r²SCAN+D4 predicts that LiZnCl3 (C2/m) has a ΔHf of -1.68 eV atom⁻¹.

r2SCAN gives Ag2In4AsPTe4 (C222, no. 21) a ΔHf of -0.36 eV atom⁻¹.

vdW-DF-cx gives ordered Sr0.25Ca1.75Ni (P1, no. 1) (remark: doubtful: it includes the strain energy of another functional's geometry) a ΔHf of -0.06 eV atom⁻¹.

r2SCAN gives SrMgAgAl2 (Imm2, no. 44) a ΔHf of -0.25 eV atom⁻¹.

PBEsol predicts that Sc4N2O3 (C2/m, no. 12) has a ΔHf of -2.75 eV atom⁻¹.

PBEsol gives Sc4As3Te (P63/mmc, no. 194) a ΔHf of -1.42 eV atom⁻¹.

PBEsol gives TbTlSe2 (R-3m, no. 166) a ΔHf of -1.34 eV atom⁻¹.

MACE-MPA-0 (machine-learned potential) predicts that BaAu2GaAl (P4/nmm, no. 129) has a ΔHf of -0.59 eV atom⁻¹.

PET-OMAD-S (machine-learned potential) gives ordered Cs0.25Rb0.75SrSb (I4mm, no. 107) a ΔHf of -0.78 eV atom⁻¹.

rVV10 predicts that a nanosheet of Y2CI2 (R-3m, no. 166) (1 layer thick) has a ΔHf of -1.18 eV atom⁻¹.

PBEsol gives ordered PbSe0.375Te0.25S0.375 (P2/m, no. 10) a ΔHf of -0.46 eV atom⁻¹.

BLYP predicts that Na2AgPO4 (I-42m, no. 121) (remark: doubtful: it includes the strain energy of another functional's geometry) has a ΔHf of -1.84 eV atom⁻¹.

LDA predicts that PdSnS (Pca21, no. 29) (remark: doubtful: it includes the strain energy of another functional's geometry) has a ΔHf of -0.63 eV atom⁻¹.

MACE-MPA-0 (machine-learned potential) gives FeRh2Ge (I4/mmm, no. 139) a ΔHf of -0.32 eV atom⁻¹.

r2SCAN gives RbSe (P-62m, no. 189) a ΔHf of -1.11 eV atom⁻¹.

PET-MAD-S 1.6+D3(BJ) (machine-learned potential) predicts that a nanosheet of ZrSeHI (R3m, no. 160) (1 layer thick) has a ΔHf of -1.16 eV atom⁻¹.